Crystal; Symmetry; Case; Theory; Remark; Result
LiAl3Si6; Pmma; -; DFT (r2SCAN); -; "shear modulus 51 GPa; Young's modulus 127 GPa"
Ca6FeN5; Pnma; (012) surface; DFT (r2SCAN); -; surface energy 0.8 J/m²
ZnBeO2; I-42d; -; hybrid DFT (HSE06); -; "computed least direct gap 4.61 eV; density 4.91 g/cm³; energy above competing phases 55 meV/atom"
orthorhombic Li2Ti2NbPd2AuCdAl2; Imm2; -; B3LYP; -; volume 16 Å³ per atom
monoclinic BaPbHf2S6; P21/m; -; HSEsol; -; net magnetic moment 0.0 μB per atom
hexagonal Ti2Ge; P-62m; -; DFT (r2SCAN); -; formation energy -0.7 eV per atom
ZnSiO3; Pnma; -; DFT (r2SCAN); -; computed band gap 4.7 eV
cubic Zn4SeS3; P-43m; temperature: 300; Boltzmann equation in the hybrid HSE06; -; "mean lattice thermal conductivity in HSE06 at 300 K 20.2 W/(m K); lattice thermal conductivity in its worst direction at 300 K by the Boltzmann equation in HSE06 20.21 W/(m K); ratio of the best direction's lattice thermal conductivity to the worst's at 300 K by the Boltzmann equation in HSE06 1.00; mean width of the phonons, as a share of their frequency, at 300 K by the Boltzmann equation in HSE06 1.61 %; share of the lattice thermal conductivity that is tunnelling between modes at 300 K by the Boltzmann equation in HSE06 1.07 %"
orthorhombic CaTi2O5; Pmmn; -; DFT (r2SCAN); -; "shear modulus 47 GPa; Young's modulus 117 GPa"
tetragonal Zn2GeSiSb4; I-4; (211) facet; DFT (r2SCAN); -; surface energy 0.6 J/m²
hexagonal TiMo2ZnC2; P63/mmc; (10-12) facet; DFT (r2SCAN); -; surface energy 2.3 J/m²
tetragonal Hf3C2N; I4/mmm; -; DFT (r2SCAN); -; net magnetic moment 0.0 μB per atom
tetragonal LiCrSb4O8; P-4b2; -; DFT (r2SCAN); -; computed band gap 1.7 eV
trigonal Be3Ge; P-3; spin-unpolarized; DFT (r2SCAN); -; volume 12 Å³ per atom
rhombohedral Hf2Mn3Ir; R-3m; -; DFT (r2SCAN); -; formation energy -0.5 eV per atom
tetragonal BeSiSb2; I-42d; (112) facet; r2SCAN+rVV10; may be polar; surface energy 1.0 J/m²